HSE06 run on ilmenite-type LiNbO3 (space group R-3), (10-17) surface, ending in O over half a plane of Li, O and Nb2O2, from the bulk band edges finished: valence band maximum below the vacuum level = 8.41 eV
HSE06 run on bixbyite In2O3 (space group Ia-3), C on O's site next to Ti on In's site finished: metastable transition level (3+/4+) above Ev = 1.97 eV, metastable transition level (3+/4+) below Ec = 0.64 eV, metastable triple donor level (2+/3+) above Ev = 1.94 eV, metastable triple donor level (2+/3+) below Ec = 0.67 eV
r2SCAN+rVV10 with HSE06 band edges run on SrThBr6 (space group Pmma), Ta on Th's site finished: zero-phonon energy for electron capture at a centre of charge +1 = 2.29 eV, Franck–Condon relaxation energy on electron trapping by the +1 charge state = 0.60 eV, mean phonon energy ħω for electron capture at q = +1 = 15 meV, lower-bound estimate of the Huang–Rhys parameter S for electron trapping in charge state +1 = 38.9, classical ΔEb for nonradiative electron capture at charge +1 = 1.18 eV, photoluminescence peak energy for radiative recombination of a conduction-band electron with the defect in charge state +1 = 1.69 eV
r2SCAN run on cubic ordered Zr0.125Ti0.875N (space group Fm-3m), dilute limit of P doping (remark: it replaces N; with a chemical potential of -2.92 eV for the replaced atom) finished: solution energy referenced to the solute's elemental chemical potential = 0.70 eV
r2SCAN+U run on phosphophyllite (Zn2Fe(PO4)2·4H2O), (001) surface plane, terminated by O (out of PO), with O, H, P (out of PO) and H beneath finished: m_loc of the uppermost Fe sites = 3.39 Bohr magnetons
r2SCAN+rVV10 run on Ba2Sb2O2Se3 (space group C2/m), (001) surface, ending in half a plane of Se over Sb, Se and O, from the bulk band edges finished: valence band maximum below the vacuum level = 5.09 eV
r2SCAN with HSE06 band edges run on ZnWN2 (space group P63/mmc), N on Zn's site, in equilibrium with the phases into which the crystal would decompose finished: formation energy E_f of the defect with charge -3 for a Fermi level at the top of the valence band = 3.96 eV
r2SCAN with HSE06 band edges run on tetragonal BeCdSi2P4 (space group I-4), Si-on-Be antisite defect (Si_Be) (remark: further charges may be stable) finished: PL FWHM (300 K, hole capture, initial charge +1) = 0.32 eV
r2SCAN+rVV10 run on (110) tetragonal Ca4Bi2O surface (space group I4/mmm), terminated by a half-occupied layer of Ca, with Ca2Bi2O beneath finished: directionally averaged tensile surface stress = 0.5 N/m
r2SCAN with HSE06 band edges run on Cu2ZnSnSe3S (space group P1), Sb on Sn's site, in the growth that favours it most finished: ΔHf (EF = E_VBM + Eg/2) = 0.77 eV
HSE06 run on m-HfO2, pair made of a Ca-for-Hf substitution and a Nb-for-Hf substitution (Ca_Hf–Nb_Hf) (remark: the host may rearrange around Ca_Hf–Nb_Hf(+1); the host may rearrange around Ca_Hf(0)) finished: complex binding energy (Fermi level at the host's own trapped hole's level, positive if bound) = 0.14 eV
r2SCAN+rVV10 run on orthorhombic C6H8BKN4 (space group Cmc21) finished: hull distance = 253 meV per atom, E_coh = 4.71 eV/atom, ρ_calc = 1.48 g/cm³